{"compound": "amorphous InGaZnO4 of low density (5.53 g/cm³)", "system": "O atom (of a hydroxyl; neighbours Zn at 1.94 Å (which has 4 O), Zn at 2.12 Å (4 O), In at 2.32 Å (5 O); H at 0.995 Å; 0.99 Å from the defect) at interstitial H (charge -1; as a hydroxyl; nearest metals Zn at 2.3 Å, Zn at 2.4 Å, Ga at 3.0 Å, In at 3.0 Å and Zn at 3.0 Å)", "method": "HSE06 ΔSCF on r²SCAN geometries", "remark": "a learned potential made the glass; metals trap two of the electrons, and in HSE06 such forms are almost never as stable as charge +1; includes a lasting rearrangement of the glass; without the cell's charged background, about 0.2 eV higher per unit of positive charge", "O 1s core-level binding energy shift relative to the O average in the defect-free film [eV]": 0.55}